First-principles data

Within r2SCAN meta-GGA, an unsaturated bond on a Ga atom bonded to three N atoms, close to the interface of SiO₂ on the polar faces of Al₀.₂₅Ga₀.₇₅N (0.6 Å into the Al0.25Ga0.75N from interface 1, the metal face, (0001), of Al0.25Ga0.75N against SiO2, total charge 0, reaction: among the atoms of Ga• + NH3, a step that breaks N-H and forms Ga-H) (remark: one path at one site in one model; a more direct path may be much lower; only H's modes are counted, with one too many at the saddle; not checked against measurements) is found to have a vibrational zero-point term in the forward activation barrier for ¹H of -0.180 eV, a zero-point energy contribution to the forward reaction barrier for deuterium of -0.127 eV, a zero-point shift of the backward barrier, protium of -0.040 eV, a ZPE(transition state) − ZPE(final state) for deuterium of -0.029 eV, a change in reaction energy due to zero-point energy, for hydrogen of -0.139 eV and a zero-point vibrational energy (ZPVE) correction to the energy of reaction, deuterium case of -0.098 eV.
the oxygen monovacancy in the near-interface region of nitrogen-incorporated SiO₂ on the 4H-SiC polar faces (0.4 Å into the amorphous SiO2 from interface 1, the Si face, (0001), of 4H-SiC against nitrided SiO2, total charge 0, reaction: Si-Si + HCl → Si-Cl + H-Si) was studied in r2SCAN meta-GGA (remark: one path at one site in one model; may include a change elsewhere in the stack; only H's modes are counted; not checked against measurements), where its vibrational zero-point term in the forward activation barrier for ¹H equals -0.100 eV, its zero-point energy contribution to the forward reaction barrier for deuterium equals -0.071 eV, its zero-point shift of the backward barrier, protium equals -0.125 eV, its ZPE(transition state) − ZPE(final state) for deuterium equals -0.089 eV, its change in reaction energy due to zero-point energy, for hydrogen equals 0.025 eV and its zero-point vibrational energy (ZPVE) correction to the energy of reaction, deuterium case equals 0.018 eV.
a Ge dangling bond (back-bonds to two Ge and one Si) near the interface of SiO₂ on strain-relaxed Si₀.₂₅Ge₀.₇₅(001) (0.5 Å into the Si0.25Ge0.75 from interface 2, total charge +1, reaction: Ge-H → bare Ge + H in a nearby bond) was studied in r2SCAN meta-GGA (remark: one path at one site in one model; more than one step, with one saddle converged; a carrier stays in the bands, so the reacting atoms have another charge; only H's modes are counted; the same calculation in HSE06 missed its lab check), where its vibrational zero-point term in the forward activation barrier for ¹H equals -0.062 eV, its zero-point energy contribution to the forward reaction barrier for deuterium equals -0.044 eV, its zero-point shift of the backward barrier, protium equals -0.049 eV, its ZPE(transition state) − ZPE(final state) for deuterium equals -0.034 eV, its change in reaction energy due to zero-point energy, for hydrogen equals -0.013 eV and its zero-point vibrational energy (ZPVE) correction to the energy of reaction, deuterium case equals -0.009 eV.
an O vacancy near the interface of amorphous SiO2 on β-Ga2O3(-201) (1.5 Å into the amorphous SiO2 from interface 1, total charge 0, reaction: among the atoms of Si-Si + HF, a step that breaks Ga-O and F-H and forms Ga-O, Ga-O, Ga-O, Si-H and Si-F) was studied in r2SCAN meta-GGA (remark: one path at one site in one model; a more direct path may be much lower; may include a change elsewhere in the stack; more than one step, with one saddle converged; the products have a lower arrangement; only H's modes are counted, with one too many at the saddle; not checked against measurements), where its vibrational zero-point term in the forward activation barrier for ¹H equals 0.010 eV, its zero-point energy contribution to the forward reaction barrier for deuterium equals 0.007 eV, its zero-point shift of the backward barrier, protium equals 0.046 eV, its ZPE(transition state) − ZPE(final state) for deuterium equals 0.033 eV, its change in reaction energy due to zero-point energy, for hydrogen equals -0.036 eV and its zero-point vibrational energy (ZPVE) correction to the energy of reaction, deuterium case equals -0.026 eV.
Ge_2O≡Ge dangling bond near the Ge(001)/HfO₂ interface (0.4 Å into the Ge from interface 2, the lower (001) face of Ge against HfO2, total charge 0, reaction: Ge-H + H′2 → Ge-H′ + HH′) was studied in r2SCAN meta-GGA (remark: one path at one site in one model; an end point may not be fully relaxed; more than one step, with one saddle converged; the path dips below its start; only H's modes are counted; not checked against measurements), where its vibrational zero-point term in the forward activation barrier for ¹H equals -0.042 eV, its zero-point energy contribution to the forward reaction barrier for deuterium equals -0.030 eV, its zero-point shift of the backward barrier, protium equals -0.043 eV, its ZPE(transition state) − ZPE(final state) for deuterium equals -0.030 eV, its change in reaction energy due to zero-point energy, for hydrogen equals 0.001 eV and its zero-point vibrational energy (ZPVE) correction to the energy of reaction, deuterium case equals 0.000 eV.
Within r2SCAN meta-GGA, a near-interface Ga dangling bond backed by three N, SiO₂ on GaN(11̄00) (0.7 Å into the GaN from interface 2, total charge +1, reaction: Ga-H + H on an anion → bare Ga + H2) (remark: one path at one site in one model; the reactants have a lower arrangement; only H's modes are counted; not checked against measurements) is found to have a vibrational zero-point term in the forward activation barrier for ¹H of -0.094 eV, a zero-point energy contribution to the forward reaction barrier for deuterium of -0.066 eV, a zero-point shift of the backward barrier, protium of -0.036 eV, a ZPE(transition state) − ZPE(final state) for deuterium of -0.025 eV, a change in reaction energy due to zero-point energy, for hydrogen of -0.058 eV and a zero-point vibrational energy (ZPVE) correction to the energy of reaction, deuterium case of -0.041 eV.
an O-vacancy defect near the La-doped HfO₂/SiO₂/Si(001) interfaces (0.2 Å into the amorphous HfO2 from interface 2, the first interface of SiO2 with HfO2, total charge +2, reaction: H in the O vacancy + H on a nearby anion → the vacancy + H2) was studied in r2SCAN meta-GGA (remark: one path at one site in one model; an end point may not be fully relaxed; the path dips below its end; the products have a lower arrangement; only H's modes are counted; not checked against measurements), where its vibrational zero-point term in the forward activation barrier for ¹H equals -0.239 eV, its zero-point energy contribution to the forward reaction barrier for deuterium equals -0.169 eV, its zero-point shift of the backward barrier, protium equals -0.119 eV, its ZPE(transition state) − ZPE(final state) for deuterium equals -0.084 eV, its change in reaction energy due to zero-point energy, for hydrogen equals -0.120 eV and its zero-point vibrational energy (ZPVE) correction to the energy of reaction, deuterium case equals -0.085 eV.
the reaction Ru(acac)2(CO)2* → Ru(CH3C(O)CC(CH3)O)(acac)(CO)2* + H* on Al-terminated RuAl(100) precovered with 1.9 acac per nm² (1.61 nm² cell, acac: acetylacetonate) was studied in rev-vdW-DF2, where its ZPE difference between transition state and initial state equals -0.20 eV.